Computed values

Task: estimate the r²SCAN result for monoclinic ZrO2 with a (111) twin boundary (remark: from thin grains and few k-points, so it can be tenths of an eV off; the two grains' band edges are offset, which narrows the gap).
Answer: highest occupied level relative to the bulk valence band maximum 0.22 eV and lowest empty level relative to the bulk conduction band minimum 0.09 eV

Q: What does GGA-PBEsol give for the (401) twin domain boundary in β-Ga2O3 (remark: from thin grains and few k-points, so it can be tenths of an eV off; the two grains' band edges are offset, which narrows the gap)?
A: The highest occupied level relative to the bulk valence band maximum is 0.19 eV and the lowest empty level relative to the bulk conduction band minimum is -0.20 eV.